In2NAs (P3m1), (11-20) surface, 3.9 Å film | PBEsol | ionization energy: 5.16 eV